At the r2SCAN+rVV10 level, a full inhibitor layer of (dimethylamino)dimethyl(3,3,3-trifluoropropyl)silane (bound by SiMe2(C2H4CF3)(NMe2) → SiC7H15NF3* + ½ H2) on bare Mo(110) (1.54 nm² cell, 2.0 molecules per nm²) shows a diameter of the widest opening once the most weakly held molecule is removed of 4.6 Å, a fraction of the surface covered by the molecules' van der Waals spheres of 0.94, a diameter of the widest opening of 1.2 Å and a mean height of the molecules' top atoms above the surface of 6.6 Å.
According to r2SCAN+rVV10, a full inhibitor layer of butanethiol (bound by BuSH + OH* → C4H9S* + H2O) on GaN(0001) with 75% of the surface Ga atoms bearing OH and 25% bearing H2O (2.9 molecules per nm² in a 1.05 nm² surface cell) (remark: another form might fill its gaps; the slab has a lower form; this layer may not form) has a diameter of the widest opening once the most weakly held molecule is removed of 5.8 Å, a fraction of the surface covered by the molecules' van der Waals spheres of 0.63, a diameter of the widest opening of 5.4 Å and a mean height of the molecules' top atoms above the surface of 5.8 Å.
According to r2SCAN+rVV10, a full inhibitor layer of benzoic acid (bound by PhCOOH + OH* → C7H5O2* + H2O) on amorphous HfO2 with 6.7 OH per nm² (1.19 nm² cell, 5.0 molecules per nm²) (remark: one patch of a glass that a learned potential made) has a diameter of the widest opening once the most weakly held molecule is removed of 1.9 Å, a fraction of the surface covered by the molecules' van der Waals spheres of 0.98, a diameter of the widest opening of 0.9 Å and a mean height of the molecules' top atoms above the surface of 5.6 Å.
According to r2SCAN+rVV10, a full inhibitor layer of ethanol (bound by EtOH → C2H5O* + ½ H2) on distorted bare cubic TaN(100) surface (7.8 molecules per nm² in a 1.54 nm² surface cell) (remark: its electronic state is in doubt) has a diameter of the widest opening once the most weakly held molecule is removed of 0.8 Å, a fraction of the surface covered by the molecules' van der Waals spheres of 1, a diameter of the widest opening of 0.0 Å and a mean height of the molecules' top atoms above the surface of 4.4 Å.
At the r2SCAN+rVV10 level, a full inhibitor layer of (tert-butyl)(dimethylamino)dimethylsilane (bound by SiMe2(tBu)(NMe2) → SiC8H20N* + ½ H2) on clean Ru(0001) surface (1.9 molecules per nm² in a 1.57 nm² surface cell) shows a diameter of the widest opening once the most weakly held molecule is removed of 6.9 Å, a fraction of the surface covered by the molecules' van der Waals spheres of 0.89, a diameter of the widest opening of 1.7 Å and a mean height of the molecules' top atoms above the surface of 6.8 Å.
At the r2SCAN+rVV10 level, a full inhibitor layer of trimethoxy(propyl)silane (bound by Si(nPr)(OMe)3 → SiC6H15O3* + ½ H2) on bare Co(0001) (1.47 nm² cell, 1.4 molecules per nm²) (remark: a molecule has in effect broken) shows a diameter of the widest opening once the most weakly held molecule is removed of 6.9 Å, a fraction of the surface covered by the molecules' van der Waals spheres of 0.70, a diameter of the widest opening of 3.4 Å and a mean height of the molecules' top atoms above the surface of 5.5 Å.
At the r2SCAN+rVV10 level, a full inhibitor layer of butanethiol (bound by BuSH → C4H9S* + ½ H2) on clean Ta(110) surface (5.7 molecules per nm² in a 1.23 nm² surface cell) shows a diameter of the widest opening once the most weakly held molecule is removed of 1.8 Å, a fraction of the surface covered by the molecules' van der Waals spheres of 1, a diameter of the widest opening of 0.2 Å and a mean height of the molecules' top atoms above the surface of 7.7 Å.
According to r2SCAN+rVV10, a full inhibitor layer of benzenethiol (bound by PhSH → C6H5S* + ½ H2) on clean W(110) surface (2.0 molecules per nm² in a 1.48 nm² surface cell) has a diameter of the widest opening once the most weakly held molecule is removed of 6.8 Å, a fraction of the surface covered by the molecules' van der Waals spheres of 0.82, a diameter of the widest opening of 1.6 Å and a mean height of the molecules' top atoms above the surface of 2.9 Å.